compound & space group & case & theory & remark & indium-115 quadrupole coupling constant eQV_zz/h [MHz] & spin density integrated over the atom's Voronoi cell [electrons] \\
\hline
bixbyite diindium trioxide & #206 & Mo$_{In}$ defect, charge +1, spin 1, on the In site with 6 O at a mean 2.19 Å, about C2 symmetry, nucleus: In with 6 O at 2.12 to 2.30 Å, 3.39 Å from the atom with the most spin, mean of 2 alike & r²SCAN on HSE06 geometries & - & -86.3 & 0.007 \\
monoclinic hafnium(IV) oxide & #14 & (In$_{Hf}$–Y$_{Hf}$) defect complex, charge -1, spin 1/2, about C1 symmetry, nucleus: In with 7 O at 2.08 to 2.50 Å, part of the defect, 2.5 Å from the atom with the most spin & r²SCAN on HSE06 geometries & this charge is never the stable one & 147 & -0.002 \\